At the rev-vdW-DF2 level, Ag1 Br3 I2 Tl4 (C2/m) shows a volume of 36.6 Å³ per atom. At the DFT (r2SCAN) level, Fe2 Ge1 In1 (Fm-3m) (remark: not the ground state; doubtful) shows a formation energy of 0.44 eV per atom. According to DFT (PBEsol), Hf2SnSTe4Se (P1) (remark: doubtful: it includes the strain energy of another functional's geometry) has a formation energy of -0.67 eV per atom. According to DFT (LDA), Br1 Cd1 Sb1 (P21/m) has a formation energy of -0.51 eV per atom. At the CHGNet 0.3.0 (machine-learned potential) level, MgHg4S4Se (R3m) (+1.6% biaxial strain in the (0001) plane, other dimensions held) (remark: without LO-TO splitting) shows a highest zone-center phonon of 273 cm⁻¹. At the MACE-MPA-0+D3(BJ) (machine-learned potential) level, Ca1 I6 Mg1 V1 (P312) (remark: without LO-TO splitting) shows a highest zone-center phonon of 236 cm⁻¹. According to DFT (PBEsol), wurtzite BeO (P63mc) (+1.5% biaxial strain in the (11-20) plane, other dimensions held) has an energy relative to the unstrained cell of 4.498 meV/atom and a mean in-plane stress, positive in tension of 7.807 GPa. At the PET-OMAD-S+D3(BJ) (machine-learned potential) level, CuAlTe2 (copper aluminum ditelluride) (Pm) (remark: doubtful) shows a lowest optical phonon at the zone centre (negative if imaginary) of 31.93 cm⁻¹. According to DFT (PBEsol), CsBr3 (cesium tribromide) (P-1) (remark: without LO-TO splitting) has a highest zone-center phonon of 167 cm⁻¹. At the HISS level, Al1 Ba2 Ga3 Te8 (P-42m) shows an electron effective mass of 0.27 electron masses. According to DFT (PBEsol), Ca1 Mg1 Se2 (P4/mmm) has a long-wavelength refractive index (mean over directions) of 2.573. At the DFT (PBEsol) level, Hf4 N2 S1 Zn1 (P-6m2) (remark: without LO-TO splitting) shows a highest zone-center phonon of 542 cm⁻¹. According to DFT (PBEsol), ordered In0.5Al0.5S (Cc) has a computed band gap of 1.00 eV. According to rVV10, Hf1 Pt4 S10 (C2/m) (on the lattice of HfSn4S10) (remark: without LO-TO splitting) has a highest zone-center phonon of 312 cm⁻¹. According to DFT (PBEsol), Hg2 Mg2 S2 Se1 Te1 (Cm) has a formation energy of -0.66 eV per atom. At the hybrid DFT (HSE06) level, Au1 Br1 I5 Na2 Y1 (P1) shows a computed band gap of 3.53 eV. At the DFT (r2SCAN) level, CdBe4S4Se (I-4m2) (remark: doubtful) shows an electron effective mass of 0.40 electron masses. According to DFT (r2SCAN), Ge2 Hf1 Ta2 Zr1 (I4mm) (-0.5% uniaxial strain along [110]) has a mean transverse strain of 0.073 %. According to PET-OMat-S (machine-learned potential), Rb1 Sb1 Sr1 (P4/nmm) has a volume of 46.6 Å³ per atom. At the DFT (r2SCAN) level, Zn6SeSTe4 (I222) (-0.8% biaxial strain in the (010) plane) (remark: without LO-TO splitting) shows a highest zone-center phonon of 267 cm⁻¹. According to r²SCAN+D3(BJ), Ca1 In1 N1 (P4/nmm) (remark: doubtful: it includes the strain energy of another functional's geometry) has a formation energy of -0.76 eV per atom. According to DFT (PBEsol), Ti4 W1 (R-3m) has a lowest optical phonon at the zone centre (negative if imaginary) of 66.59 cm⁻¹. According to hybrid DFT (HSE06), Al1 Ca1 Pt3 Zn1 (P2/m) has a lowest optical phonon at the zone centre (negative if imaginary) of 58.06 cm⁻¹. According to DD-r²SCANH, Ba2 S3 Sr1 (Immm) has a computed smallest direct gap of 3.919 eV. At the rVV10 level, ordered TiS1.5Te0.5 (P3m1) shows a density of states within about 0.2 eV of the Fermi level of 0.403 states/eV per atom, a shear modulus (Hill average) of 22.67 GPa, a Young's modulus (Hill average) of 56.94 GPa, an elastic constant C11 of 112.1 GPa, an elastic constant C12 of 28.72 GPa and an elastic constant C13 of 14.10 GPa. According to MEAM (force field), CrCo5 (P4/mmm) (remark: without LO-TO splitting) has a highest zone-center phonon of 240 cm⁻¹. At the HSE12s level, Mg1 Rh5 (R32) (+2.4% biaxial strain in the (0001) plane) shows a volume of 14.1 Å³ per atom. According to r²SCAN+SOC, Al1 Ga1 In2 Sb4 (R3m) has a volume of 32.1 Å³ per atom. According to BEEF-vdW, Au1 K1 P1 Rb1 (P21/m) has a volume of 31.6 Å³ per atom. At the vdW-DF2 level, TlMgYCl6 (P312) shows a volume of 31.1 Å³ per atom. At the AM05 level, Ag1 Li1 O4 Sr2 (P4/mmm) (+3% uniaxial strain along [001]) shows an energy relative to the unstrained cell of 6.029 meV/atom and a uniaxial stress, positive in tension of 4.546 GPa. According to PET-OMat-S (machine-learned potential), Ca1 O8 Sc4 Sr1 (F-43m) (+0.75% biaxial strain in the (110) plane) has an energy relative to the unstrained cell of 0.899 meV/atom and a mean in-plane stress, positive in tension of 1.499 GPa.